DFT results

- a-InGaZnO₄, Ga atom (bonded to 4 O; 3.92 Å from the defect) at an O vacancy holding two H (charge 0; as two H on metals; the missing O was bonded to 2 Ga and 1 Zn; nearest metals Ga at 1.9 Å, Zn at 2.1 Å, Ga at 2.5 Å, Ga at 3.1 Å and Zn at 3.4 Å): HSE06 on r²SCAN geometries (remark: such values missed their lab check; a learned potential made the glass) nuclear quadrupole coupling constant C_Q of ⁷¹Ga -10.8 MHz